First-principles data

BHF₂/Mo(321) by rev-vdW-DF2 (remark: this method missed its lab check) -> adsorption energy E_ads (negative = bound) -1.19 eV, ΔE_form with HF, BH₃ and H₂ gases as the energy reference -4.14 eV
dried amorphous SiO2, with strained, exposed Si and 1.4 free OH per nm², surface Si atom (bonded to 4 O, and to O of the adsorbate; 1.4 Å below the adsorbate-free surface's top heavy atom) beside intact adsorbed RuO4, coverage 0.69 per nm² by HSE06 ΔSCF on r²SCAN+rVV10 geometries (remark: its lab check passed, but had no case like this; one small patch, and a learned potential made the glass; the surface is metastable, as it has a lower form) -> Si 2p3/2 core ionization energy (relative to the vacuum level of the surface with no adsorbate, calibrated using one experimental peak) 109.51 eV, silicon 2p3/2 core-electron binding energy shift (ΔCEBE) from the same level in the substrate 0.66 eV
SH⁻ + Sc(SH) fragmentation channel in DEA to gaseous Sc(SH)₂ by PBE0-D3(BJ)//ωB97X-D3(BJ) (remark: not checked against measurements; a ground state's spin is unsure) -> 0 K thermochemical threshold energy 1.65 eV
a free-standing (110) film of 12 cation layers cut from rock salt (Fm-3m) AlN, bare by r²SCAN+rVV10 (remark: not checked against measurements; the k-mesh can miss a band edge) -> IP (average of both sides) 4.75 eV, mean electron affinity of the two faces 3.15 eV, calculated band-gap energy (counting any surface states) 1.6 eV
amorphous phase of Si₂N₂O, reaction Si-O + H2O → Si-OH + H-O of one molecule with one Si-O bond, product of attack on Si bonded to 1 O and 3 N at one representative 1.64 Å bond, displacing O bonded to 2 Si at 128° to that bond by r²SCAN+rVV10 (remark: a learned potential made the glass; other bonds change too; the attacked bond doesn't fully break) -> QTAIM charge of the attacked Si center 3.14 e, Bader charge q(O) of the leaving atom -1.52 e, Bader charge q of the O from the incoming molecule -1.54 e, Bader charge on the transferred H atom 0.65 e
HfO₂ in space group Pca2₁ (No. 29), coherently strained (101) film, +3% biaxial, single ferroelectric domain, 1-axis long, 3-axis parallel to the fluorite-referenced polarization by r²SCAN+rVV10 (remark: not checked against measurements) -> elastic stiffness coefficient c44 (Voigt notation) 83 GPa, elastic stiffness coefficient c55 (Voigt notation) 50 GPa, elastic stiffness coefficient c66 (Voigt notation) 108 GPa
the aqueous oxidation of the Ge-Ge bond of GeH2F-GeH3 (a cluster model of germanium) by peracetic acid, 3 further explicit waters, etchant at 1 mol/L, multistep oxidation by PBE0-D3(BJ)/SMD//B3LYP-D4 (remark: this method missed its lab check; in ωB97M-V/SMD it lies below a neighboring minimum, so is no barrier from that side) -> Gibbs free energy of the first transition state (Ge-O bond formation and 2 H transfers) relative to the separated reactants at 25 °C 50.9 kJ mol⁻¹
clean Cu₂O(111) surface, ordered monolayer of the thiol C10H5F17S (R-SH → RS* + H*, R = 1H,1H,2H,2H-perfluorodecyl, H* on a surface anion) by BEEF-vdW on rev-vdW-DF2 geometries (remark: this kind of calculation missed its lab check; a non-stoichiometric surface may be more stable; at one density or more, includes a rearrangement of the surface) -> most stable coverage by energy per molecule (among 1.61, 2.15 and 3.23) 1.61 molecules/nm²
cubic ceric oxide, Y(Ce) defect by r²SCAN with HSE06 band edges (remark: this method missed its lab check) -> maximum stable charge state 2 e, lowest thermodynamically stable charge state -1 e
gas-phase ion-pair formation e⁻ + MoO2Cl2(NMe3) → MoOCl2(NMe3)⁺ + O⁻ + e⁻ by B2GP-PLYP-D3(BJ)//ωB97X-D3(BJ) (remark: not checked against measurements) -> 0 K thermochemical threshold energy 11.44 eV
cobalt disilicide, loosely packed step along the [112̄] direction on the (111) facet, unreconstructed fluorite lattice, single-height step modelled by a stepped (375) surface, terraces 9.4 Å across capped by a whole Si-Co-Si triple layer, third most favourable edge in PBEsol with chemical potentials halfway between their limits, 4-coordinate Co as the most undercoordinated atom, 1 Si atom missing per repeat compared with the bulk and terraces by PBEsol -> relaxation-induced lowering of the step energy E_step per repeat unit along the edge 165 meV, excess broken bonds over the flat terrace per repeat unit of the step edge (bond length ≤ 2.76 Å) 4, period along the step edge 6.51 Å, height of the surface step 3.07 Å
gas-phase reaction TaI5 + NH3 → TaI4(NH2) + HI by PBE0-D3(BJ)//ωB97M-V (remark: not checked against measurements; the barrier from the reactants' complex may be much higher) -> one-step barrier height in enthalpy at 298 K with respect to the free reactants 23.0 kJ mol⁻¹
Rh–ring bond cleavage in Rh(cyclo[CCHCHCHCH])(CO)₂* yielding Rh(CO)₂* and cyclo[CCHCHCHCH]* on an Al/Rh-terminated RhAl(110) slab by harmonic transition-state theory on rev-vdW-DF2 (remark: this method missed its lab check on barriers; the barrier may be too low, as DFT didn't follow the whole path) -> log10(k_f/s⁻¹) at 200 °C 0.6, log10(k_f/s⁻¹) at 300 °C 2.9, log10(k_f/s⁻¹) at 400 °C 4.6, base-10 logarithm of the per-site reverse rate constant in s⁻¹ at 300 °C and unit coverages 3.8
Hf₀.₅Zr₀.₅O₂:Si (Pca2₁, Si on 6.25% of cation sites), stress-free, Hf₁₅Zr₁₅Si₂O₆₄ SQS supercell, one configuration by r²SCAN+rVV10 (remark: not checked against measurements) -> unit-cell parameter a 5.294 Å, lattice constant b 5.023 Å, c 5.042 Å
Rh(EtCp)(CO)2 adsorbed on Rh(111) by optB88-vdW//rev-vdW-DF2 (remark: the same calculation in rev-vdW-DF2 missed its lab check) -> adsorption energy E_ads (negative = bound) -3.41 eV, formation energy ΔE_f with respect to solid rhodium and gaseous CH₄, H₂O and H₂ 7.63 eV
reaction Ir(Me-amd)(CO)* → Ir(CO)* + Me-amd* on Ir(111), Me-amd: N,N'-dimethylacetamidinate by optB88-vdW//rev-vdW-DF2 (remark: this method puts whole depositions too far uphill) -> energy of reaction with all species adsorbed separately 0.18 eV
wurtzite GaN [P63mc], vacancy of N next to interstitial H, charge +1, spin 1/2, about Cs symmetry, nucleus: N with 4 Ga at 1.90 to 1.95 Å, 4.76 Å from the atom with the most spin by r²SCAN on HSE06 geometries (remark: this charge is never the stable one; in a test radical the isotropic part was over 25% off the all-electron value) -> a_iso(¹⁴N) 9.63 MHz, dipolar hyperfine coupling T of ¹⁴N (A∥ = A_iso + 2T) 1.40 MHz
zinc telluride [F4̄3m, No. 216], antiphase domain boundary on (110), laterally shifted from the ideal geometry, under 2% biaxial tension in the fault plane, 30 Å between periodic faults by TASK on r²SCAN geometries (remark: not checked against measurements) -> calculated bandgap narrowing 1.275 eV, ΔE_v relative to the perfect crystal 0.620 eV, conduction-band-edge shift with respect to the defect-free crystal, ΔE_CBM -0.655 eV
gas-phase dissociative electron attachment e⁻ + Pt(allyl)2 → Pt(allyl) + allyl⁻ by PBE0-D3(BJ)//ωB97X-D3(BJ) (remark: not checked against measurements) -> 0 K thermochemical threshold energy 3.61 eV
neutral H atom interacting with a neutral K atom in vacuum, lowest electronic state found, head-on collision, vs. center-of-mass energy by scalar-relativistic CCSD(T) (remark: not checked against measurements) -> distance of closest approach r_0 at E = 1 eV 1.419 Å, distance of closest approach r_0 at E = 3 eV 1.258 Å, distance of closest approach r_0 at E = 10 eV 0.960 Å, distance of closest approach r_0 at E = 30 eV 0.676 Å, distance of closest approach r_0 at E = 100 eV 0.443 Å, distance of closest approach r_0 at E = 1000 eV 0.1303 Å
pristine (0001) facet of Ru, ordered monolayer of the thiol C11H24OS (R-SH → RS* + ½ H2, R = 11-hydroxyundecyl), 4.54 molecules per square nanometre, with 2 in the computational cell by rev-vdW-DF2 (remark: not checked against measurements) -> grafting energy per molecule from the vapour onto the ungrafted surface (favourable when negative) -3.11 eV, grafting energy per unit area from the vapour onto the ungrafted surface (negative = favourable) -14.1 eV/nm², surface work function prior to functionalisation 5.34 eV
a-Si₃N₄ with 4.3 NH₂/nm² and 4.3 NH/nm², etch step (*N)2SiF2 + HCl(g) → (*N)SiClF2 + *NH (HCl breaking the Si-N back bond; once the site has reacted with 1 HF; the site also has a dative bond to *NH), at the Si that starts bonded to F at 1.64, F at 1.68, N at 1.86, N at 1.96 and N at 1.97 Å, whose 1.86 Å bond breaks, 1.16 nm² cell by r²SCAN+rVV10 (remark: one patch of a glass that a learned potential made; one site of one small amorphous model; the saddle covers only a later part of the step; the surface is metastable, as it has a lower form) -> change in the slab's outward dipole per simulation cell on going from the unreacted surface to the saddle point 0.21 e Å, q_Hirshfeld(reacting N, TS) -0.30 e, q_Hirshfeld(reacting Si, TS) 0.53 e, q_Hirshfeld(reacting Cl, TS) -0.05 e, q_Hirshfeld(reacting H, TS) 0.07 e
In-Ga-Zn oxide (amorphous, 1:3:2 metal atomic ratio), O atom (neighbours Ga at 1.89 Å (which has 5 O), In at 2.09 Å (5 O), In at 2.16 Å (4 O); 2.68 Å from the defect) at an O vacancy (charge +1; the missing O was bonded to 1 In and 2 Ga; nearest metals In at 2.1 Å, Ga at 2.1 Å, Ga at 2.8 Å, Ga at 3.2 Å and Ga at 3.3 Å) by HSE06 on r²SCAN geometries (remark: not checked against measurements; a learned potential made the glass; it may ionize in a larger cell; this form is never the stable one in HSE06) -> ¹⁷O isotropic hyperfine coupling constant -115 MHz, ¹⁷O hyperfine principal value (smallest in magnitude) -107 MHz, principal value of A(¹⁷O) with the second-largest magnitude -107 MHz, ¹⁷O hyperfine principal value (largest in magnitude) -132 MHz
interstitially B-doped (131) twin boundary of C54-TiSi₂, 1.37 solute atoms per square nanometre, a-axis shortest, c-axis longest by PBEsol (remark: not checked against measurements) -> segregation energy at the most favorable site relative to the corresponding bulk TiSi₂ site, negative if segregating -0.28 eV
reaction 2 Ru(dmbd)(CO)3(g) + 3/2 Si2H6(g) → Ru2Si3(s) + 6 C2H2(g) + 6 CO(g) + 17/2 H2(g), dmbd: 2,3-dimethylbutadiene by ωB97M(2) with measured sublimation enthalpies and rev-vdW-DF2's formation energy of the solid (remark: the same calculation in ωB97M-V missed its lab check) -> ΔH_298K for the reaction 14.46 eV
gas-phase reaction SbBr2 → SbBr + Br by a collision-limit estimate on CCSD(T)//PBE0-D3(BJ) (remark: not checked against measurements) -> log10 of the upper limit to the high-pressure-limit rate constant (s⁻¹) at 200 °C -12.5, log10 of the upper limit to the high-pressure-limit rate constant (s⁻¹) at 300 °C -7.7, log10 of the upper limit to the high-pressure-limit rate constant (s⁻¹) at 400 °C -4.2
gaseous Ir(thd)⁺, doublet, cation of: (2,2,6,6-tetramethyl-3,5-heptanedionato)iridium by ωB97X-D3(BJ) -> Hirshfeld charge of the iridium atom 0.66 e, Hirshfeld charge on the 2,2,6,6-tetramethyl-3,5-heptanedionato ligand 0.34 e, net Hirshfeld spin population at the Ir site 0.99, Hirshfeld spin population on the 2,2,6,6-tetramethyl-3,5-heptanedionato ligand 0.01
OH-covered wurtzite ZnO(0001) with 5.6 bridging OH groups per nm², reaction O-H* + InMe3 → O-InMe2* + CH4 (first ligand exchange), surface supercell of 1.08 nm² by transition-state theory on RPBE//r²SCAN+rVV10 (remark: r2SCAN+rVV10 missed its lab check on barriers; the polar slab has an unscreened field) -> log10(k/s⁻¹) from the adsorbed state at 100 °C 6.1, log10(k/s⁻¹) from the adsorbed state at 200 °C 7.6
gaseous OsH(O)3(BH2O) by ωB97X-D3(BJ) -> molecular dipole moment 1.30 D
a 3-layer stack of MoS2 in AbA BcB AbA stacking, sites lettered from the bottom, anions in capitals by r²SCAN+rVV10 (remark: not checked against measurements) -> contribution of layer 2 from the bottom to the conduction band minimum 0.00 %, contribution of layer 3 from the bottom to the conduction band minimum 50 %
InGaZnO₄ (amorphous), O atom (bonded to 1 In and 2 Ga; 3.26 Å from the defect) at an O vacancy holding one H (charge +1; as H on metal; the missing O was bonded to 2 In and 2 Zn; nearest metals Zn at 1.9 Å, In at 2.0 Å, In at 2.4 Å, Zn at 2.5 Å and Zn at 3.8 Å) by r²SCAN (remark: not checked against measurements; a learned potential made the glass; without the cell's charged background, about 0.2 eV higher per unit of positive charge; with the core hole its sign may differ) -> initial-state ΔBE(O 1s) vs. the O mean in the defect-free film 0.19 eV, initial-state O 1s core-level shift (CLS) from the same atom's binding energy in the pristine structure 0.01 eV
clean (0001) surface of cobalt, reaction Ru(EtCp)2 → C14H17Ru* + H* (by C-H scission; Ru(EtCp)2 = bis(ethylcyclopentadienyl)ruthenium) at a full inhibitor layer of 3-hexyne (bound by hexyne → C6H9* + ½ H2; 3.4 per nm²), in-plane cell area 1.47 nm², pressure of the gas 10 Pa by transition-state theory on r²SCAN+rVV10 (remark: not checked against measurements; a higher saddle may lie on the way; an unconfirmed saddle; assumes that the H is carried off; with estimated vibrations) -> log10 of the net rate per site in s⁻¹ at 150 °C, ignoring competing reactions -17.6, log10 of the net rate per site in s⁻¹ at 250 °C, ignoring competing reactions -14.5, log10 of the net rate per site in s⁻¹ at 350 °C, ignoring competing reactions -12.4